Ru$_2$C (Pnnm) was studied in PBEsol+DMFT, where its largest lasting moment of a d shell in the paramagnet equals 0.164 μB, its largest instantaneous moment of a d shell equals 1.594 μB and its mass enhancement of the quasiparticles equals 1.231.
Within optB86b-vdW, Nb$_8$Au (I4/mmm) is found to have a density of states within about 0.2 eV of the Fermi level of 0.896 states/eV per atom.
calcium hexafluorosilicate (#148) was studied in r2SCAN+D3(BJ)-ATM (remark: without LO-TO splitting), where its highest zone-center phonon equals 720 cm-1.
Within r2SCAN+rVV10, YAlF6 (Fm-3m) (remark: doubtful) is found to have a hole mass (harmonic mean over directions) of 3.834 m_e.